Computed values

LDA run on perovskite compound LaAlO3, (111) film at -2% biaxial strain, space group C2/m, pseudocubic axes a ≤ b ≤ c, single domain at 0 K and fixed strain (remark: not checked against measurements) finished: Tr(ε_static)/3 = 22.6, static dielectric constant ε_s normal to the film plane = 24.1, zero-frequency relative permittivity along a = 22.6, static dielectric tensor component ε_bb = 22.7, total (ionic + electronic) dielectric constant in the c direction = 22.6